We ran Ziman's formula (on r2SCAN's electron-phonon coupling, with PBEsol's spin-orbit correction) on Sc$_{2}$SbS in P6$_{3}$/mmc (spin-orbit: if heavy) and found that its temperature coefficient of the phonon-limited resistivity at 300 K (r2SCAN, with any spin-orbit correction) is 0.377 % per K.

We ran r²SCAN on La$_{5}$Hg$_{2}$ in C2/c and found that its e-ph-limited resistivity at 300 K, minimised over current direction is 301.76 uOhm cm.

We ran r2SCAN+rVV10 on Li$_{2}$HfP$_{2}$ in P$\bar{4}$m2 (temperature: 300) and found that its c-axis lattice thermal conductivity at 300 K from the Boltzmann transport equation with r2SCAN is 4.89 W/mK.

We ran r²SCAN on La$_{6}$IrO$_{12}$ in R$\bar{3}$ and found that its calculated min. direct gap is 1.16 eV.

We ran HSE06 on Mg$_{5}$Al$_{2}$Te$_{8}$ in I$\bar{4}$m2 and found that its V/N is 33 Å3/atom.

We ran r²SCAN on VMo$_{7}$ in P4/mmm and found that its phonon-limited resistivity at 300 K along the most conductive direction (r2SCAN, with any spin-orbit correction) is 6.32 uOhm cm.

We ran r²SCAN on K$_{2}$ZnSi$_{2}$O$_{6}$ in C222$_{1}$ and found that its ε$_{inf}$ is 2.55, its frequency of the lowest-lying optic mode at the zone centre is 40 cm⁻¹, its highest Γ-point phonon frequency including LO–TO splitting is 1079 cm⁻¹, its wavenumber of the lowest infrared-active vibration is 40 cm⁻¹ and its birefringence in the static limit is 0.46.

When Cu2ZnSiTe4 in I-4 (temperature: 300) is calculated with r²SCAN, the largest principal value of the r2SCAN BTE lattice thermal conductivity tensor at 300 K is 7.93 W/mK, the isotropic average of the lattice thermal conductivity tensor at 300 K without isotopic disorder (phonon Boltzmann equation, r2SCAN meta-GGA) is 8.07 W/mK, the τ$_{4ph}$⁻¹/τ$_{tot}$⁻¹ for heat-carrying modes (r2SCAN-BTE, T = 300 K) is 13.6 %, the phonon mean free path at 50% cumulative lattice thermal conductivity at 300 K (BTE, r2SCAN) is 130.9 nm, the BTE-calculated LTC along the a axis at 300 K using r2SCAN is 7.93 W/mK and the κ$_{lat}$,b (300 K, BTE, r2SCAN) is 7.93 W/mK.

When Ni$_{2}$Mn$_{3}$O$_{8}$ in C2/m is calculated with r2SCAN+U, Reuss's bound at 300 K, the K$_{R}$ (300 K, r2SCAN+U) is 141.8 GPa.

We ran r²SCAN on AcBN$_{2}$ in P$\bar{1}$ and found that its compression modulus is 118 GPa.

We ran Boltzmann equation in r2SCAN on SnV$_{2}$O$_{6}$ in P4$_{2}$/mnm (temperature: 300) and found that its r2SCAN average phonon linewidth-to-frequency ratio at 300 K is 3.5 % and its ratio of coherence conductivity κ$_{c}$ to total lattice thermal conductivity κ$_{L}$ at 300 K (BTE with the r2SCAN functional) is 12.75 %.

We ran HSE06 on Ag2MgSiTeS3 in Cm and found that its calculated E$_{gap}$ is 1.9 eV.

When the (110) surface of Ca2TmTaO6 in Imm2 is calculated with r²SCAN (remark: perhaps lowered by a distortion), the surface energy σ is 1.1 J/m².

We ran r²SCAN on CdBeSi$_{2}$N$_{4}$ in I$\bar{4}$ and found that its compression modulus is 203 GPa.

When Fe$_{11}$Co$_{5}$ in P4/mmm is calculated with r²SCAN, the V/N is 11 Å3/atom.

When ordered ZnSe$_{0.25}$S$_{0.75}$ in Pmn2$_{1}$ is calculated with r²SCAN, the net magnetization is 0.0 μB/atom.